Calculations on CoAs2O7 (space group C2) with r2SCAN+U yield a density of 4.77 g/cm³ and an energy above competing phases of 189 meV/atom.
With DFT-PBE, we obtain for CsEuCl3 (space group Pnma) a formation energy of -2.30 eV per atom.
With DFT-HSE06, we obtain for Ra2CdAs2 (space group Ibam) a theoretical least direct gap of 1.32 eV.
With PBEsol+DMFT at 600 K with a fixed double counting, paramagnetic, we obtain for Ti3O5 (space group C2/m) (double counting: fixed, kelvin: 600) a paramagnet's gap by DMFT of 0.0 eV, a mass enhancement by DMFT of 1.3, an electronic heat capacity coefficient γ by DMFT, per formula unit of 9.5 mJ/(mol K²), a paramagnet's largest lasting local moment along one axis by DMFT of 0.1 μB and a largest instantaneous local moment along one axis by DMFT of 1.32 μB.